Computed values

When B on N's site in h-BN (P63/mmc) (at the measured lattice, charge +1, spin 1/2, about C1 symmetry, nucleus: B with 2 N at 1.41 to 1.44 Å and 1 B at 1.71 Å, 1.71 Å from the atom with the most spin) is calculated with PBEsol on HSE06 geometries (remark: the state is in doubt), the isotropic ¹¹B hyperfine coupling constant is 63.8 MHz, the axial part b of the boron-11 hyperfine tensor (where A∥ = a + 2b) is 11.4 MHz, the nuclear quadrupole coupling constant of ¹¹B is 3.76 MHz and the spin density integrated over the atom's Voronoi cell is 0.122 electrons.